With r2SCAN meta-GGA, we obtain for Li migration by the vacancy mechanism in Ta2AlC (space group P63/mmc) (on Al's site, paired with a vacancy of Al) a magnetic moment of Li in the lowest-energy state of 0 Bohr magnetons, a relaxation volume in the lowest-energy state of 0.6 Å³, a shortest Li–Ta interatomic distance in the most stable configuration of 2.86 angstrom and a shortest Li–Al interatomic distance in the most stable configuration of 3.00 angstrom.